First-principles data

Al4GeO8 [C2/m], (20-1)-oriented surface / r2SCAN / ionization potential: 8.43 eV
HgAg2SiSe3S [Pmn21] / r²SCAN+rVV10 / bulk modulus B0: 57 GPa
NbTaO4 [P21] / G0W0 with spin-orbit coupling / calculated electronic band gap: 0.92 eV
SnTiBa2O6 [Fm-3m] / r2SCAN / modulus of rigidity: 108 GPa / Young modulus: 267 GPa
Fe2TiSi [Fm-3m], (111) surface, no spin / r2SCAN (remark: may be polar) / surface formation energy: 3.51 J m⁻²
LiGe2Te3 [C2/m] / r²SCAN+rVV10 / total magnetic moment per atom: 0.00 μB/atom
Pt2NiTa [Pmmn] / G0W0@r²SCAN / hot-electron lifetime at 2 eV (G0W0): 11.3 fs / electron IMFP at 2 eV (G0W0): 2.8 nm / electron IMFP at 5 eV (G0W0): 1.6 nm / G0W0 hole lifetime at 2 eV: 3.0 fs / hole IMFP at 2 eV (G0W0): 0.7 nm
rock-salt HgTe [Fm-3m], (221) surface / r²SCAN+rVV10 (remark: perhaps lowered by a distortion) / surface formation energy: 0.39 J m⁻²
PtBiSbO6 [P-31c] / r²SCAN+rVV10 / bulk modulus B0: 158 GPa
In2As2Te5 [P-3m1] / r²SCAN+rVV10 / enthalpy of formation: -0.14 eV/atom
AuK5I4 [I4/mmm] / r²SCAN+rVV10 / enthalpy of formation: -1.38 eV/atom
Sn2Ti5 [R-3m], (0001)-oriented surface / r2SCAN / surface formation energy: 1.34 J m⁻²
delafossite-type CuNdO2 / r2SCAN / enthalpy of formation: -2.44 eV/atom
Hf2MgN3 [Immm] / r²SCAN, from the Fermi surface / direction-averaged plasma frequency: 5.33 eV
cristobalite-type boron arsenate [I-4] / r²SCAN with the gap of HSE06, with independent particles / largest principal refractive index at 450 nm: 1.71
quartz-type aluminum orthoarsenate / G0W0@r²SCAN, with spin-orbit coupling where it matters, averaged at 300 K, over all directions / avg. mh* at the G0W0 level: 8.57 mₑ
cubic perovskite barium zirconium oxide / strained cells' stresses (r²SCAN) / longitudinal elastic stiffness given to AMSET: 298 GPa
Sr2BaO [Fd-3m] / r2SCAN / total magnetic moment per atom: 0.00 μB/atom
PtYBr [P-3m1] / r2SCAN / enthalpy of formation: -1.59 eV/atom
HfMo2O8 [P-3m1] / G0W0 with spin-orbit coupling / calculated electronic band gap: 5.53 eV
Zr2S3 [C2/m] / r2SCAN / average volume per atom: 20.5 A^3/atom
Bi2ZnSr [I4/mmm], gap: HSE06 / Meep, on r²SCAN / two-pitch best-focus delta of the mask: 15.8 nm / image contrast of the mask's dense lines: 93.6 %
Bi2Sc2BaO [P4/mmm] / Boltzmann equation in r²SCAN+rVV10 / proportion of κ_lat due to interband phonon tunnelling at room temperature (r2SCAN with vdW interactions): 3.04 % / average frequency-normalised phonon broadening at room temperature from r2SCAN including dispersion interactions: 3.3 %
FeMn2B2 [P4/mbm] / r2SCAN / modulus of rigidity: 163 GPa / Young modulus: 393 GPa
Nb3K2Br9 [C2/m] / HSE06 / calculated smallest direct gap: 1.58 eV / mass density: 4.03 g/cm³ / ΔE vs. competing phases: -11 meV/atom
TlTi5 [Cmmm] / r2SCAN / enthalpy of formation: -0.04 eV/atom
Mg3CaGeN4 [Cm] / r2SCAN / enthalpy of formation: -0.85 eV/atom
half-Heusler yttrium platinum bismuth / r²SCAN+rVV10 / bandwidth of hyperbolic dispersion: 0.00 eV / C*ab: 3 / CIELAB L*: 76 / redness (a*): 0.00 / b* component in CIE L*a*b* color space: -3 / integrated solar absorptance A_sol of an optically flat surface: 54 %
Sb8Te3 [R-3m] / r²SCAN+rVV10 / bulk modulus B0: 36 GPa
Hf7Ca2O16 [R-3] / HSE06, of the electrons alone, at long wavelengths / n_max − n_min: 0.015 / n: 1.998
chalcopyrite lithium aluminum ditelluride / DD-RSH-CAM with spin-orbit coupling / calculated electronic band gap: 3.31 eV
NiLaTeO6 [C2] / r2SCAN / calculated electronic band gap: 0.78 eV